* Ba4InO, (001) film, about 9 Å thick (on the ordered crystal's own axes), with Ca for the outermost Ba: DFT-PBEsol ⟨dNN⟩ 2.553 Å, separation of the outermost nuclei along the surface normal 6.037 Å, substituent–host nearest-neighbor distance in the film 2.171 Å